Computed values

When Mg₂MnSe₃ [Imm2] is calculated with r2SCAN+rVV10 shifted to the HSE06 gap, the lowest photon energy with direct absorption coefficient α_dir ≥ 1 μm⁻¹ is 3.46 eV, the calculated optical absorption onset relative to E_g is 0.07 eV, the lowest photon energy with direct absorption coefficient α_dir ≥ 10 μm⁻¹ is 3.87 eV, the α at 589 nm (direct transitions only) is 0.00 per μm and the theoretical maximum power conversion efficiency of a 0.5 μm thick solar cell from direct absorption is 1.5 %.
When Cs₂Al₂Sb₂O₇ [P3̄m1] is calculated with r2SCAN shifted to the HSE06 gap, the lowest photon energy with direct absorption coefficient α_dir ≥ 1 μm⁻¹ is 4.82 eV, the calculated optical absorption onset relative to E_g is 0.10 eV, the lowest photon energy with direct absorption coefficient α_dir ≥ 10 μm⁻¹ is 4.92 eV, the α at 589 nm (direct transitions only) is 0.00 per μm and the theoretical maximum power conversion efficiency of a 0.5 μm thick solar cell from direct absorption is 0.0 %.
We ran r2SCAN shifted to the HSE06 gap on RaGaH₅ [P2₁] and found that its lowest photon energy with direct absorption coefficient α_dir ≥ 1 μm⁻¹ is 4.82 eV, its calculated optical absorption onset relative to E_g is 0.42 eV, its lowest photon energy with direct absorption coefficient α_dir ≥ 10 μm⁻¹ is 4.97 eV, its α at 589 nm (direct transitions only) is 0.00 per μm and its theoretical maximum power conversion efficiency of a 0.5 μm thick solar cell from direct absorption is 0.0 %.
When Na6U2Mo4O21 [P-1] is calculated with r2SCAN shifted to the HSE06 gap+SOC, the lowest photon energy with direct absorption coefficient α_dir ≥ 1 μm⁻¹ is 3.74 eV, the calculated optical absorption onset relative to E_g is 0.01 eV, the lowest photon energy with direct absorption coefficient α_dir ≥ 10 μm⁻¹ is 4.28 eV, the α at 589 nm (direct transitions only) is 0.00 per μm and the theoretical maximum power conversion efficiency of a 0.5 μm thick solar cell from direct absorption is 0.4 %.
When KLiCrO4 [Pna21] is calculated with r2SCAN shifted to the HSE06 gap, the lowest photon energy with direct absorption coefficient α_dir ≥ 1 μm⁻¹ is 4.34 eV, the calculated optical absorption onset relative to E_g is 0.05 eV, the lowest photon energy with direct absorption coefficient α_dir ≥ 10 μm⁻¹ is 4.54 eV, the α at 589 nm (direct transitions only) is 0.00 per μm and the theoretical maximum power conversion efficiency of a 0.5 μm thick solar cell from direct absorption is 0.0 %.
When MgGa₂HfO₆ [R3] is calculated with r2SCAN shifted to the HSE06 gap, the lowest photon energy with direct absorption coefficient α_dir ≥ 1 μm⁻¹ is 5.50 eV, the calculated optical absorption onset relative to E_g is 0.06 eV, the lowest photon energy with direct absorption coefficient α_dir ≥ 10 μm⁻¹ is 6.08 eV, the α at 589 nm (direct transitions only) is 0.00 per μm and the theoretical maximum power conversion efficiency of a 0.5 μm thick solar cell from direct absorption is 0.0 %.
When AgPN2 [I-42d] is calculated with r2SCAN shifted to the HSE06 gap, the lowest photon energy with direct absorption coefficient α_dir ≥ 1 μm⁻¹ is 4.39 eV, the calculated optical absorption onset relative to E_g is 1.03 eV, the lowest photon energy with direct absorption coefficient α_dir ≥ 10 μm⁻¹ is 5.01 eV, the α at 589 nm (direct transitions only) is 0.00 per μm and the theoretical maximum power conversion efficiency of a 0.5 μm thick solar cell from direct absorption is 0.0 %.
When LaGeO₃Cl [C2/m] is calculated with r2SCAN shifted to the HSE06 gap, the lowest photon energy with direct absorption coefficient α_dir ≥ 1 μm⁻¹ is 6.07 eV, the calculated optical absorption onset relative to E_g is 0.29 eV, the lowest photon energy with direct absorption coefficient α_dir ≥ 10 μm⁻¹ is 6.39 eV, the α at 589 nm (direct transitions only) is 0.00 per μm and the theoretical maximum power conversion efficiency of a 0.5 μm thick solar cell from direct absorption is 0.0 %.